Computed values

Q: What does OFR2 give for Co1 Pt1 W1 [Imm2]?
A: The density of states within about 0.2 eV of the Fermi level is 0.758 states/eV per atom and the mean Fermi velocity is 4.088 10⁵ m/s.

Q: What does r²SCAN give for SiO2 [C2221] (+1.5% uniaxial strain along [001])?
A: The energy relative to the unstrained cell is 0.501 meV/atom and the uniaxial stress, positive in tension is 0.692 GPa.

Task: estimate the HSE result for Al3 Ga1 Mo4 Zr4 [Amm2] ((001)-plane biaxial strain: -2.4%) (remark: doubtful).
Answer: energy relative to the unstrained cell 20.43 meV/atom

Task: estimate the LAK result for As2 Cd1 K4 [R-3m].
Answer: electron effective mass 0.26 electron masses

Task: estimate the GGA-PBEsol result for Hf2TiCN2 [I4/mmm].
Answer: volume 11 Å³ per atom

Q: What does RPA@r2SCAN give for TaNiCuAl [F-43m]?
A: The formation energy is -0.2 eV per atom.

Q: What does GGA-PBEsol give for Au2 Si1 Y3 [P4/mmm] (lattice fixed to that of Y₃Au₂Ga)?
A: The mean distance to the nearest neighbour is 3.057 Å and the mean distance from the Si site to its 8 nearest neighbours is 3.035 Å.

Q: What does PET-MAD-S 1.6 (machine-learned potential) give for Ba4P2IBr [P2/m]?
A: The volume is 39 Å³ per atom.

Q: What does PBEsol+SOC give for Ba2 Bi1 Sb2 [Immm]?
A: The density of states within about 0.2 eV of the Fermi level is 0.419 states/eV per atom.

Task: estimate the GGA-PBEsol result for Co4 Ge4 Nb3 Ta1 [P-43m].
Answer: calculated band gap 1.1 eV

Task: estimate the HSE result for LiCuHgSnS4 [I-4].
Answer: calculated smallest direct gap 1.478 eV and hole mass (harmonic mean over directions) 0.514 m_e

Task: estimate the B3LYP result for As2 Cs1 Cu3 K2 [R-3m] (pressurized to 4 GPa).
Answer: calculated band gap 2.4 eV

Q: What does GGA-PBEsol give for Ba2RuZnO6 [Fm-3m] (-2% uniaxial strain along [111]) (remark: not the ground state)?
A: The density of states within about 0.2 eV of the Fermi level is 0.518 states/eV per atom, the spin polarisation near the Fermi level is 85.56 %, the largest spin moment on one atom is 1.018 μB, the energy relative to the unstrained cell is 3.293 meV/atom and the uniaxial stress, positive in tension is -4.128 GPa.

Q: What does r²SCAN give for Ca1 Ge1 In1 [C2/m]?
A: The volume is 25 Å³ per atom.

Task: estimate the HSE result for chalcopyrite zinc tin nitride [I-42d] ((001)-plane biaxial strain: +0.5%).
Answer: calculated smallest direct gap 1.216 eV, energy relative to the unstrained cell 0.364 meV/atom and mean in-plane stress, positive in tension 0.865 GPa

Task: estimate the HSE result for Co2 Ge2 Zn1 [P-3m1] (lattice fixed to that of Co₂SiGe₂).
Answer: calculated band gap 0.0 eV